compound; symmetry; system; method; remark; result
bare W(110); -; "reaction [C5H7O2]* + Mo(NtBu)2(NMe2)2 → NMe2* + [C5H7O2]Mo(NtBu)2(NMe2)* (Mo(NtBu)2(NMe2)2 = bis(tert-butylimido)bis(dimethylamido)molybdenum) at a full inhibitor layer of acetylacetone (enol) (bound by Hacac → C5H7O2* + ½ H2; 2.7 per nm²), less one molecule per cell,, 1.48 nm² cell"; optB88-vdW//r2SCAN+rVV10; "not checked against measurements; from a constrained structure, not a true saddle"; "transition-state energy (relative to the separated reactants) 1.53 eV; activation barrier (from the adsorbed state) 1.87 eV"
an N dangling bond (backed by three Ga) near the interface of Al2O3 on GaN(0001); -; 1.0 Å into the GaN from interface 2, the N face, (000-1), of GaN against Al2O3, total charge 0, reaction: N• + H2 → N-H + H; LC-ωPBE + transition-state theory with a kT/h prefactor; "one path at one site in one model; not checked against measurements"; "log10 of the zero-point-corrected reverse rate per second (at 125 °C) 4.8; log10 of the zero-point-corrected reverse rate per second (at 400 °C) 8.4"
In-Zn-O in the amorphous phase (In:Zn at. ratio 1:1); -; "O atom (neighbours Zn at 1.93 Å (which has 4 O), In at 2.19 Å (4 O), In at 2.31 Å (6 O), In at 2.36 Å (7 O); 3.24 Å from the defect) at interstitial H (charge -1; as H on metal; nearest metals In at 1.8 Å, Zn at 2.3 Å, Zn at 2.7 Å, Zn at 2.9 Å and Zn at 3.0 Å)"; HSE06 on r2SCAN geometries; "such values missed their lab check; a learned potential made the glass; usually not the lowest form at this charge; includes a lasting rearrangement of the glass"; "quadrupole coupling C_Q of ¹⁷O 3.50 MHz; field-gradient asymmetry η 0.21"
gaseous RhFCl2⁻; -; quartet, anion of: dichlorofluororhodium; ωB97X-D3(BJ); a ground state's spin is unsure; "harmonic wavenumber (mode 1 of 6 in ascending order) 61 cm-1; harmonic wavenumber (mode 2 of 6 in ascending order) 86 cm-1; harmonic wavenumber (mode 3 of 6 in ascending order) 89 cm-1; harmonic wavenumber (mode 4 of 6 in ascending order) 290 cm-1; harmonic wavenumber (mode 5 of 6 in ascending order) 308 cm-1; harmonic wavenumber (mode 6 of 6 in ascending order) 434 cm-1"
H₃O⁺-promoted hydrolysis of the Ge-F bond of [GeF₄-F]⁻ in water; -; 3 further explicit waters, etchant at 1 mol/L, associative path; ωB97M-V/SMD//B3LYP-D4; "this method missed its lab check; a structure keeps a stray imaginary mode"; electronic energy of the first transition state relative to the separated reactants (Ge-O forms) -30.0 kJ/mol
a-In–Ga–Zn–O with cation ratio In:Ga:Zn = 3:1:2; -; "O atom (bonded to 1 In, 1 Ga and 1 Zn; 3.91 Å from the defect) at interstitial H (charge -1; as H on metal; nearest metals In at 1.8 Å, Zn at 1.8 Å, In at 2.8 Å, Zn at 2.8 Å and Zn at 3.0 Å)"; DFT-r2SCAN; "not checked against measurements; a learned potential made the glass; usually not the lowest form at this charge; includes a lasting rearrangement of the glass; without the cell's charged background, about 0.2 eV higher per unit of positive charge; with the core hole its sign may differ"; "initial-state O 1s binding-energy shift (relative to its element's mean in the defect-free film) -0.16 eV; initial-state O 1s binding-energy shift (relative to the same atom without the defect) 0.08 eV"
interstitial H near the interface of amorphous HfO2 on amorphous In3GaZn2O8; -; 0.6 Å into the amorphous HfO2 from interface 1, bonded to 1 O at charge +1, bonded to 2 Hf + 1 Zn at charge -1; DFT-HSE06; "one site in one model; shallow levels aren't counted"; stable charge across the gap of amorphous In3GaZn2O8 1 e
Σ17 (410)[001] symmetric tilt grain boundary in rock-salt TaC; -; -; PBEsol + Landauer transport; the same calculation in r2SCAN missed its lab check on pure metals' clean boundaries; "specific resistance 3.80 fΩ m²; mean electron reflection probability 79.0 %; Landauer conductance per area 0.2080 ×10¹⁵ S/m²"
glassy InGaZnO₄; -; "O atom (bonded to 1 Ga and 2 Zn; 3.82 Å from the defect) at interstitial H (charge +1; as a hydroxyl; nearest metals Zn at 2.3 Å, Zn at 2.6 Å, Zn at 2.6 Å, Zn at 2.7 Å and Ga at 2.8 Å)"; DFT-r2SCAN; "such values missed their lab check; a learned potential made the glass"; "quadrupole coupling C_Q of ¹⁷O 5.16 MHz; field-gradient asymmetry η 0.17"
a-In–Ga–Zn–O with cation ratio In:Ga:Zn = 1:1:4; -; "In atom (neighbours O at 2.08, 2.11, 2.12, 2.14 and 2.18 Å; nearest metal Zn at 3.01 Å; 4.72 Å from the defect) at an O vacancy (charge +1; the missing O was bonded to 4 Zn; nearest metals Zn at 1.9 Å, Zn at 1.9 Å, Zn at 2.7 Å, Zn at 2.7 Å and Zn at 3.4 Å)"; LAK on r2SCAN geometries; "a learned potential made the glass; it may ionize in a larger cell; this form is never the stable one in HSE06"; "net s spin on the atom (in its PAW sphere) 0.002 electrons; net p spin on the atom (in its PAW sphere) -0.001 electrons; net d spin on the atom (in its PAW sphere) 0.001 electrons"
vapor-phase conversion of Pt(CH₂CHCH₂)₂ and AlCl₃ into Pt(CH₂CHCH₂)Cl and Al(CH₂CHCH₂)Cl₂ by exchange of ligands; -; -; ωB97M-V//ωB97X-D3(BJ); -; "Eckart tunneling factor at the highest transition state (100 °C) 1; Eckart tunneling factor at the highest transition state (200 °C) 1; Eckart tunneling factor at the highest transition state (300 °C) 1; Eckart tunneling factor at the highest transition state (400 °C) 1"
RuAl; Pm-3m; free-standing 2.95 nm thick (110) film, 14 atomic layers, with 7.9 H atoms/nm² adsorbed in an ordered layer on the top face, 300 K, current along [001]; PBEsol on rescaled r2SCAN geometries; "not checked against measurements; a slightly lower magnetic state may exist"; "ballistic conductance per width 43.9 G₀/nm; ballistic conductance per cross-sectional area 1.15 ×10¹⁵ S/m²; ratio to the bulk's ballistic conductance per area 0.901; ratio to the bulk's conductivity (at the same constant relaxation time) 0.761"
Ga-Zn-O in the amorphous phase (Ga:Zn at. ratio 5:1); -; "Ga atom (bonded to 5 O; 3.84 Å from the defect) at interstitial H (charge +1; as a hydroxyl; nearest metals Ga at 2.5 Å, Ga at 2.5 Å, Zn at 2.5 Å, Zn at 2.5 Å and Ga at 2.6 Å)"; DFT-r2SCAN; "such values missed their lab check; a learned potential made the glass; includes a lasting rearrangement of the glass"; "quadrupole coupling C_Q of ⁷¹Ga 20.4 MHz; field-gradient asymmetry η 0.09"
the gas-phase reaction Co(Me-amd)2 → CoH(Me-amd) + CH3NC(CH3)NCH2; -; Me-amd: N,N'-dimethylacetamidinate; transition-state theory on ωB97M(2)//ωB97M-V with Lindemann falloff; "the same calculation in ωB97M-V missed its lab check on main-group rates; the saddle lies below the separated products; a ground state's spin is unsure; a bond opens before this saddle, over an unknown barrier"; log10 of an upper bound on the rate constant in s⁻¹ (300 °C, in 100 Pa of N2) -4.6
fivefold site on the (01-12) surface of GaF₃; -; reaction Ga(TMEDA)* + 3 F* → Ga vacancy + GaF3(TMEDA)(g) (TMEDA = tetramethylethylenediamine) at a top Ga atom (originally bonded to 5 F), 2.01 nm² cell; HSE06-D3(BJ)//r2SCAN+rVV10; not checked against measurements; desorption energy of the etch product 5.02 eV
pristine monoclinic HfO₂(-111); -; Hf atom (bonded to 4 N, and to 2 O of the surface) of intact adsorbed Hf(NEtMe)4, coverage 0.76 per nm²; r2SCAN ΔSCF on r2SCAN+rVV10 geometries; "not checked against measurements; less sure for a transition metal in a compound"; "core-level Hf 4f7/2 binding-energy shift (relative to Hf bonded to 4 N in gaseous Hf(NEtMe)4) 0.52 eV; initial-state part of the Hf 4f7/2 shift (relative to Hf bonded to 4 N in gaseous Hf(NEtMe)4) 1.41 eV; final-state (screening) part of the Hf 4f7/2 shift (relative to Hf bonded to 4 N in gaseous Hf(NEtMe)4) -0.89 eV"
solid Hf(mmp)2(OtBu)2; -; molecular crystal, space group P212121, 4 formula units per primitive cell, an ordered model of a disordered crystal; r2SCAN+rVV10//rev-vdW-DF2; the same calculation in rev-vdW-DF2 missed its lab check on differences between like compounds; "static sublimation energy (no vibrations) 135.4 kJ/mol; sublimation enthalpy at 298 K (estimated as the static energy minus 2RT) 130.4 kJ/mol"
aqueous-phase Si–N bond scission by F⁻/NH₄⁺ in the SiN_x model cluster Si(NH₂)₂(OH)-NHSiH₃; -; 3 further explicit waters, etchant at 1 mol/L, its parts already together, associative path; ωB97M-V/C-PCM//B3LYP-D4; "this method missed its lab check; in ωB97M-V/SMD it lies below a neighboring minimum, so is no barrier from that side"; "Gibbs energy of the second transition state relative to the separated reactants (H transfer, 25 °C) 28.9 kJ/mol; Gibbs energy of the third transition state relative to the separated reactants (H transfer, 25 °C) 4.2 kJ/mol"
diamond cubic Si; Fd-3m; In on Si's site next to interstitial Fe, charge 0, spin 3/2, about C2v symmetry, nucleus: Si with 4 Si at 2.35 to 2.36 Å, 4.57 Å from the atom with the most spin, mean of 2 alike; PBEsol on HSE06 geometries; -; net spin on the atom (in its Voronoi cell) 0.005 electrons
Cu; Fm-3m; freestanding (110) thin film (t = 4.05 nm), 32 atomic layers, 300 K, current along [001]; PBEsol on rescaled r2SCAN geometries; not checked against measurements; "ballistic conductance per width (Fermi level shifted by -0.2 eV) 49.4 G₀/nm; ballistic conductance per width (Fermi level shifted by -0.1 eV) 50.0 G₀/nm; ballistic conductance per width (Fermi level shifted by +0.1 eV) 50.7 G₀/nm; ballistic conductance per width (Fermi level shifted by +0.2 eV) 50.5 G₀/nm"
c-BN; -; point defect Co_B, charge -1, 3 unpaired electrons; r2SCAN + T-matrix; "not checked against measurements; the defect's scattering is probably a little low; a weak resonance can come from the cell's size; leaves out scattering by the defect's spin or reorientation"; resonant phonon-scattering frequency 7.1 THz
VSi₂; P6₂22; freestanding (10-10) thin film (t = 0.35 nm), 5 atomic layers, both faces Si-terminated and cut 0.64 Å above the next Si layer, 300 K, current along [1-210]; RPBE on rescaled r2SCAN geometries; "not checked against measurements; functionals differ widely on its moments"; "ballistic conductance per width 3.04 G₀/nm; ballistic conductance per cross-sectional area 0.668 ×10¹⁵ S/m²; ratio to the bulk's ballistic conductance per area 1.60; ratio to the bulk's conductivity (at the same constant relaxation time) 3.07; share of the ballistic conductance in the majority spin channel 59 %"
cubic BAs; F-43m; Ni on B's site; r2SCAN with HSE06 band edges; this method missed its lab check; highest stable charge 1 e
free-standing (101) slab of polar orthorhombic (Pca21) Hf₀.₅Zr₀.₅O₂ with 8 cation layers; -; polar axis c, Hf and Zr in alternate planes, 1×2 cell, with 1 × (OH⁻ added on the positive face and H⁺ added on the negative face) per 74 Å² cell; r2SCAN+rVV10; "not checked against measurements; includes the effect of the field from its faces' net charge"; "excess stress per face along the cell's 5.04 Å edge (positive if tensile) -1.14 N/m; excess stress per face perpendicular to the cell's 5.04 Å edge (positive if tensile) 3.37 N/m; magnitude of the shear excess stress per face along the cell's 5.04 Å edge 0.29 N/m"